Sr₃Hf₂SnO₉ [P4/mmm], [110]–[001] shear strain: +3.6% by DFT (PBE) → directionally averaged hole effective mass (harmonic mean) 1.349 m0, energy relative to the unstrained structure 4.633 meV per atom, stress in shear 2.934 GPa
monoclinic rubidium molybdate, +2.25% [100] uniaxial strain by DFT (PBEsol) → directionally averaged hole effective mass (harmonic mean) 3.711 m0, energy relative to the unstrained structure 0.953 meV per atom, applied uniaxial stress (σ > 0 for tension) 0.786 GPa
ordered ZnS₀.₂Se₀.₈ [R3m], biaxially strained by +1% in the (0001) plane, cell otherwise fixed by WC → directionally averaged hole effective mass (harmonic mean) 0.262 m0, energy relative to the unstrained structure 2.344 meV per atom, mean in-plane stress (negative in compression) 1.671 GPa
ordered Ge₀.₃Si₀.₇ [R3m], biaxially strained by +1.6% in the (010) plane, cell otherwise fixed by DFT (PBEsol) (remark: doubtful: the gap is so narrow that the bands may be inverted) → directionally averaged hole effective mass (harmonic mean) 0.143 m0
Cs₂RbI₃ [I4/mmm] by DFT (PBEsol) → directionally averaged hole effective mass (harmonic mean) 1.145 m0
GaIn6P7 [R3m] by DFT (PBEsol) → directionally averaged hole effective mass (harmonic mean) 0.127 m0
Ge₂SiN₄ [P2₁/m], under biaxial strain of +1.6% in the (001) plane by DFT (LDA) → directionally averaged hole effective mass (harmonic mean) 1.245 m0, mean in-plane stress (negative in compression) 6.110 GPa
ordered Mg₀.₅Zn₀.₅HfO₃ [R3], biaxially strained by -2.4% in the (0001) plane, cell otherwise fixed by GLLB-SC (remark: doubtful) → directionally averaged hole effective mass (harmonic mean) 2.553 m0
ordered Ga₀.₅Al₀.₅BN₂ [Amm2], +1% [100] uniaxial strain by DFT (r2SCAN) → directionally averaged hole effective mass (harmonic mean) 0.615 m0, energy relative to the unstrained structure 1.190 meV per atom, applied uniaxial stress (σ > 0 for tension) 4.823 GPa
ordered Hf₀.₇₅Zr₀.₂₅O₂ [I-42m], -3% [001] uniaxial strain by mBJ (remark: doubtful) → directionally averaged hole effective mass (harmonic mean) 1.605 m0
PbMg3S2Se2 [Cmmm] by LDA (VWN) → directionally averaged hole effective mass (harmonic mean) 0.491 m0
ordered Sn₀.₅Si₀.₅O₂ [Cmmm], under biaxial strain of +0.5% in the (010) plane by r2SCAN+rVV10 → directionally averaged hole effective mass (harmonic mean) 1.349 m0, energy relative to the unstrained structure 1.095 meV per atom, mean in-plane stress (negative in compression) 3.956 GPa